| Crystal | Theory | Remark | log10 of the rate constant of the forward reaction in s⁻¹ at 200 °C | log10 of the rate constant of the forward reaction in s⁻¹ at 300 °C | log10 of the rate constant of the forward reaction in s⁻¹ at 400 °C | log10 of the site-normalized backward rate constant in s⁻¹ at unit coverages, 300 °C |
|---|---|---|---|---|---|---|
| CH₃NH* → CH₃N* + H* on Al/Rh-terminated RhAl(110) | harmonic transition-state theory on rev-vdW-DF2 | this method missed its lab check on barriers | 6.3 | 7.6 | 8.5 | 3.9 |